Computed values

DFT-r2SCAN run on MgInSn4 in C2/m finished: mean Bader charge on magnesium atoms = 1.46 e, mean Bader charge on indium atoms = -0.14 e, mean Bader charge on tin atoms = -0.33 e
DFT-r2SCAN run on orthorhombic Sc5CoCu2 in Pbam finished: mean Bader charge on scandium atoms = 1.32 e, mean Bader charge on cobalt atoms = -2.62 e, mean Bader charge on copper atoms = -1.98 e